Computed values

crystal; symmetry; theory; calculated E_gap [eV]
RuMnCl6; R3; r2SCAN+U+rVV10; 0.30